Calculations on a free-standing ZrO2 slab (parent phase: polar orthorhombic Pca21, orientation: (101), cation layers: 8) (polar axis [001], substitutions of 2 Cl for one O, 1 per side per 37 Å², surfaces named by the polarization before relaxation) with r²SCAN+rVV10 (remark: not checked against measurements; the film left that phase as it relaxed, and what it became depends on the search) yield an out-of-plane distance between metal-ion layers 7 and 8, numbered from the positively poled face of 1.537 Å.
Calculations on a free-standing (011) film of 8 cation layers cut from polar orthorhombic (Pca21) Hf0.5Zr0.5O2 (polar axis c, Hf and Zr in alternate planes, with 2 × (OH⁻ added on the positive face and H⁺ added on the negative face) per 37 Å² cell) with r²SCAN+rVV10 (remark: not checked against measurements) yield an out-of-plane distance between metal-ion layers 7 and 8, numbered from the positively poled face of 1.739 Å.